DFT results

solid Mo(C5H4tBu)2H2, molecular crystal, space group P-1, 2 formula units per primitive cell | rev-vdW-DF2 (remark: this method missed its lab check on differences between like compounds; this functional's sublimation energies depend on the pseudopotentials) | ΔH_sub(298 K) 116.1 kJ mol⁻¹
solid C9H18N3O6Sb (SMILES CN(C)C(=O)[O][Sb]([O]C(=O)N(C)C)[O]C(=O)N(C)C), molecular crystal, space group P21/c, 4 formula units per primitive cell | PBE0-D4//rev-vdW-DF2 (remark: the same calculation in rev-vdW-DF2 missed its lab check on differences between like compounds) | ΔH_sub(298 K) 129.3 kJ mol⁻¹